## UMn4P2 [P42/mnm]
PBEsol+SOC results
D(E) averaged from about 0.4 eV below to about 0.4 eV above EF: 1.488 states/eV per atom

## CoCu2Se4Sn [I-42m, no. 121]
PBEsol results
maximum local spin moment: 1.835 μ_B

## O6Ru2Sr [P-31m, no. 162], F dopant on an O site (F_O), 1-in-18 replacement
SevenNet-l3i5+D3(BJ) (machine-learned potential) results
remark: doubtful: the cells may differ in a second way, such as a distortion that only some of them made, so their differences needn't come from the stated change
ΔE_sub: -1.33 eV

## AgK2S4V [Fddd, no. 70], (010) slab, 16.1 Å thick layer
HSE06 results
surface energy: 0.22 J m⁻²